Computed values

[GGA-PBE] Bi3SbTe6, sheet: ionization potential = 5.32 eV
[GGA-PBE] ZnSiN2 [R3m, No. 160]: hole conductivity effective mass (directional harmonic mean) = 0.532 m_e, G_Hill = 90.27 GPa, Hill Young's modulus E_H = 229.6 GPa, elastic stiffness constant C11 = 313.4 GPa, elastic stiffness constant C12 = 109.8 GPa
[GGA-PBEsol] ordered Si0.5Ge0.5 [P3m1, No. 156], neutral vacant Si site (site 3 of 4), 32-atom supercell: calculated energy gap between occupied and unoccupied states = 0.000 eV
[r2SCAN meta-GGA] ordered LiTa0.5Nb0.5O3 [R3, No. 146], neutral vacant O site (site 2 of 2), 40-atom cell, chemical potentials of the pure elements: formation enthalpy = 6.61 eV
[optB86b-vdW] BiSbSe3 [R3m, No. 160], nanosheet, 3 layers thick (remark: doubtful: it includes the strain energy of another functional's geometry): cleavage energy E_cl = 0.37 J m⁻²
[PBE0@PBE] ordered Sn0.5Ge0.5S0.5Se0.5(11-20) slab [R3m, No. 160], 8.0 Å thin film: calculated E_gap = 2.07 eV
[r²SCAN+D3(BJ)] ordered MoS1.25Te0.75 [P3m1, No. 156], Ta atom occupying a Mo lattice site (site 4 of 4), 1/16 substitution: substitution energy = -0.01 eV
[HSE06 hybrid DFT] ordered Bi2S1.5Te1.5 [C2/m, No. 12], nanosheet, 2 layers thick: ionization potential = 5.35 eV